Simulation summary

hydroxyl-covered monoclinic ZrO2(-111) with a bridging OH density of 4.5 × 10¹⁴ cm⁻², surface Zr atom (bonded to 8 O; 1.9 Å below the adsorbate-free surface's top heavy atom) beside intact adsorbed SiMe3(OEt), 0.75 nm⁻² coverage by r²SCAN ΔSCF on r²SCAN+rVV10 geometries (remark: its lab check passed, but had no case like this; its calibration, in a metal, may not carry over; a bond of the surface opens; less sure for a transition metal in a compound) → Zr 3d5/2 binding energy (referenced to the vacuum level of the adsorbate-free surface, calibrated to one measured line) 186.26 eV